Mn12Fe17 [I-43m] by r2SCAN -> bulk modulus K 115 GPa
Ti3CuO [Cmcm] by r2SCAN -> E_f -1.3 eV atom⁻¹
Ir4ZnAl3 [Pmmm] by a learned potential, Reuss's bound at 300 K, on a structure that the potential relaxed and DFT didn't -> MLFF Reuss bound on the bulk modulus at T = 300 K 234.8 GPa
FeCo3B4 [Pm] by r2SCAN -> volumetric strain ΔV/V_0 due to filling with H 3.8 %, avg. E_bind per interstitial H atom -1.20 eV, inserted H per f.u. 1, E_hull of the H-filled phase (that phase excluded from the hull) 157 meV per atom, hydrogen-induced volume expansion per H atom 2.36 Å3
ZnInAsTe [R3m] by HSE06 -> calculated electronic band gap 1.0 eV
Cd4ZnO5 [Cmc2_1] by HSE06 -> cell volume per atom 15 Å^3/atom
Li2ZnSnTe4 [I-4] by r2SCAN+rVV10 -> density 4.75 g cm⁻³, decomposition energy (negative if stable) 2 meV per atom, atomization energy per atom 2.95 eV atom⁻¹
Sc2HfN3 [P-3m1] by r2SCAN -> magnetic moment 0.0 Bohr magnetons per atom
GdZrF7 [P2_1] by r2SCAN+rVV10 -> shear modulus of elasticity 29 GPa, elastic modulus 66 GPa
ZrSi2O6 [C2/c] by G₀W₀@r2SCAN, before the exciton -> calculated E_g (G0W0, no excitonic correction) 8.37 eV
Ba2LaCu2TaO8(102) surface [P4/mmm] by r2SCAN (remark: perhaps lowered by a distortion) -> surface formation energy 1.1 J m-2
ScCo3B2 [P6/mmm], no spin by r2SCAN -> calculated electronic band gap 0.0 eV
Rb2Ba6Sb5HO [I4/mcm] by diffusion Monte Carlo on cohesion (with LDA's fixed nodes) -> DMC cohesive energy 3.27 eV atom⁻¹
Sc3CoC4 [Immm] by r2SCAN -> density 4.55 g cm⁻³, decomposition energy (negative if stable) -50 meV per atom, atomization energy per atom 6.43 eV atom⁻¹, total DOS at the Fermi energy 0.31 per eV per atom
Mg4MnTe4Se [I-4] by HSE06 -> E_f -1.0 eV atom⁻¹
cubic Laves phase CaPt2(111) surface by r2SCAN -> surface formation energy 1.4 J m-2
Li2PdGa [F-43m] by r2SCAN+rVV10 -> bulk modulus K 78 GPa
Ru3PdGa4 [P4/mmm] by r2SCAN -> E_f -0.4 eV atom⁻¹
GdCoAl4 [Cmcm], (010) surface by r2SCAN -> surface formation energy 1.5 J m-2
NiAs-type TiSe by r2SCAN -> density 5.83 g cm⁻³, atomization energy per atom 4.85 eV atom⁻¹, total DOS at the Fermi energy 0.564 per eV per atom
V2AlN [P6_3/mmc] by r2SCAN -> maximum on-site magnetic moment 0.72 Bohr magnetons, spontaneous magnetization 0.00 T, Fermi-level spin polarization magnitude 0.00 %, magnetic energy difference ΔE = E_other − E_FM (lowest-energy other order) -14 meV per magnetic atom
vacancy-ordered double perovskite Cs2WCl6 [Fm-3m] by r2SCAN -> calculated electronic band gap 0.4 eV
Cs2WSe4(210) surface [Pnma] by r2SCAN+rVV10 -> surface formation energy 0.2 J m-2
MnFe [Pmma] by r2SCAN -> maximum on-site magnetic moment 3.62 Bohr magnetons, spontaneous magnetization 0.00 T, Fermi-level spin polarization magnitude 0.00 %